First-principles data

Calculations on a Ga atom (bonded to 4 O; 3.94 Å from the defect) at interstitial H (charge -1; as a hydroxyl; nearest metals Zn at 2.6 Å, In at 2.8 Å, Ga at 2.9 Å, Ga at 2.9 Å and In at 3.1 Å) in amorphous InGaZnO4 of low density (5.53 g/cm³) with HSE06 on r²SCAN geometries (remark: such values missed their lab check; a learned potential made the glass; it may ionize in a larger cell; metals trap two of the electrons, and in HSE06 such forms are almost never as stable as charge +1) yield a ⁷¹Ga C_Q of -11.1 MHz.